Task: estimate the r²SCAN result for V_O–S complex near the a-HfO2/a-In2O3 interface (0.0 Å into the amorphous HfO2 from interface 1) (remark: one site in one model; shallow levels aren't counted; the defect moves or rebonds away from this site; includes a wider rearrangement of the stack; a more oxidized form may be more stable; its depth differs with its charge).
Answer: energetically favored charge state with the Fermi level at the top of the valence band of amorphous In2O3 6 e and stable charge state with the Fermi level at the conduction band minimum of a-In2O3 0.00 e